Within r²SCAN, SrMg2Pt [R3m] is found to have a formation energy per atom of -0.54 eV atom⁻¹. V15Mn [Cmmm] was studied in HSE06, where its DOS within ~0.4 eV of EF equals 1.073 states/eV per atom. InSiTe3 [P-31m] was studied in evGW0@r2SCAN, where its theoretical largest gap near EF equals 0.952 eV and its theoretical HOMO-LUMO gap equals 0.952 eV. Within r²SCAN, neutral V_{Zr} in Mg3ZrIr4 [P4/mmm] (supercell size: 32 atoms) is found to have a DOS within ~0.4 eV of EF of 0.496 states/eV per atom. Within MS1, the (110) facet of CsO [Cmce] (8.0 Å slab) is found to have an E_vac − E_CBM of 0.64 eV. A neutral Au vacancy (next to 6 Ba and 1 Pd) in Ba6PdAu2Ag [R3] (30-atom cell) was studied in BEEF-vdW, where its DOS within ~0.4 eV of EF equals 0.780 states/eV per atom. Within r²SCAN, a neutral Ga interstitial in InGa3Al2P6 [C222] (24-atom cell) is found to have a greatest distance moved by any host atom of 0.145 angstrom. Rh substituting for Si in fluorite-type CoSi2 [Fm-3m] (1 in 16) was studied in PBEsol, where its DOS within ~0.4 eV of EF equals 0.360 states/eV per atom.